First-principles data

Compound  Case  Functional  Force pulling the GeBr back (at 17.18 fs) [eV/Å]  Force pulling the GeBr back (at 39.28 fs) [eV/Å]  Force pulling the GeBr back (at 60.11 fs) [eV/Å]  Force pulling the GeBr back (at 88.26 fs) [eV/Å]  Force pulling the GeBr back (at 118.31 fs) [eV/Å]  Force pulling the GeBr back (at 154.31 fs) [eV/Å]
surface formed when 6.3 Br atoms per nm² are added to clean Ge(100) with p(2×2) dimer buckling  recoil ejection of GeBr from the surface, kick along the outward normal to the group GeBr as a whole, which has 3 Ge-Ge bonds to the surface and whose Ge lies 2.18 Å below the highest atom, 1.28 nm² cell at 0 K, one trajectory after a recoil of 7.012 eV  r2SCAN molecular dynamics  2.63  3.38  1.99  1.24  1.15  0.82